| crystal | space group | system | method | specific surface energy [J/m2] |
|---|---|---|---|---|
| NaAlSSe | R3m | (11-20) surface, 12.6 Å film | PET-OMAD-S (machine-learned potential) | 0.5 |
| (11-20) In2GaAsSb2 surface | P3m1 | t_film = 4.5 Å | PBE | 0.3 |